## fluorinated monoclinic HfO2(-111) with a surface F density of 18.3 × 10¹⁴ cm⁻², surface Hf atom (bonded to 4 F and 4 O; 2.2 Å below the adsorbate-free surface's top heavy atom) beside intact adsorbed CF3COOH, areal coverage of 0.76 per square nanometer
PBEsol ΔSCF on r²SCAN+rVV10 geometries results
remark: its lab check passed, but had no case like this; the surface is metastable, as it has a lower form; its calibration, in a metal, may not carry over; a bond of the surface opens; less sure for a transition metal in a compound
Hf 4f7/2 binding energy (referenced to the vacuum level of the adsorbate-free surface, calibrated to one measured line): 24.21 eV